Computed values

When a Cs atom occupying a Ba lattice site (14-fold site) in Ba$_{5}$Bi$_{3}$ (P6$_{3}$/mcm) (1 in 20) is calculated with DFT (PBEsol), the ΔE$_{sub}$ is 0.73 eV.
We ran hybrid DFT (HSE06) on P substituting for S (next to 4 Cd) in Cd3HgS4 (P-4m2) (1 in 16) and found that its ΔE$_{sub}$ is 2.81 eV.